zinc-blende AlAs, P_As defect, BTE-RTA at 300 K, neutral defect density of 1e20 cm^-3 by r2SCAN + T-matrix and Boltzmann transport (remark: this method missed its lab check) → phonon frequency (below which 50% of the heat is carried) 2.1 THz, phonon mean free path (below which 50% of the heat is carried) 350 nm
gas-phase ion-pair formation e⁻ + MoMe(CO)2 → Mo(CO)2⁺ + CH3⁻ + e⁻ by PBE0-D3(BJ)//ωB97X-D3(BJ) (remark: not checked against measurements) → thermochemical threshold energy at 0 K 9.67 eV